## amorphous ternary oxide containing gallium and zinc in a mole ratio of 1 to 2, O atom (neighbours Ga at 1.87 Å (which has 4 O), Ga at 1.89 Å (4 O), Zn at 2.08 Å (4 O), Zn at 2.10 Å (4 O)), quenched structure 7, no defects, broadening of 1 eV, energy axis shifted so the ZnO peak matches experiment
LAK with a full core hole on r2SCAN geometries results
remark: such values missed their lab check; a learned potential made the glass
leading-edge position of the O K-edge XAS at σ_abs = 0.25 Mb: 533.00 eV
centre of gravity of the oxygen K-edge X-ray absorption spectrum over 528–548 eV: 538.66 eV
position of the 1st of 3 absorption peaks at the O K edge: 535.4 eV
energy of the 2nd of 3 maxima in the oxygen K-edge X-ray absorption spectrum: 536.8 eV
energy of the 3rd of 3 peaks in the O K-edge XAS spectrum: 545.2 eV

## amorphous ternary oxide containing indium and zinc in a mole ratio of 2 to 1, O atom (neighbours Zn at 2.04 Å (which has 4 O), In at 2.14 Å (6 O), In at 2.17 Å (6 O), In at 2.21 Å (6 O)), quenched structure 8, no defects, broadening of 1 eV, energy axis shifted so the ZnO peak matches experiment
r2SCAN with a full core hole results
remark: such values missed their lab check; a learned potential made the glass
leading-edge position of the O K-edge XAS at σ_abs = 0.25 Mb: 531.80 eV
centre of gravity of the oxygen K-edge X-ray absorption spectrum over 528–548 eV: 538.43 eV
position of the 1st of 3 absorption peaks at the O K edge: 533.6 eV
energy of the 2nd of 3 maxima in the oxygen K-edge X-ray absorption spectrum: 536.1 eV
energy of the 3rd of 3 peaks in the O K-edge XAS spectrum: 537.9 eV

## amorphous ternary oxide containing indium and gallium in a mole ratio of 1 to 2, O atom (neighbours Ga at 1.85 Å (which has 4 O), Ga at 1.86 Å (4 O), In at 2.11 Å (5 O)), quenched structure 8, no defects, broadening of 1 eV, energy axis shifted so the ZnO peak matches experiment
LAK with a full core hole on r2SCAN geometries results
remark: such values missed their lab check; a learned potential made the glass
leading-edge position of the O K-edge XAS at σ_abs = 0.25 Mb: 532.81 eV
centre of gravity of the oxygen K-edge X-ray absorption spectrum over 528–548 eV: 538.66 eV
position of the 1st of 4 absorption peaks at the O K edge: 534.6 eV
energy of the 2nd of 4 maxima in the oxygen K-edge X-ray absorption spectrum: 537.1 eV
energy of the 3rd of 4 peaks in the O K-edge XAS spectrum: 542.6 eV
O K-edge XAS peak position (4th of 4 peaks): 547.0 eV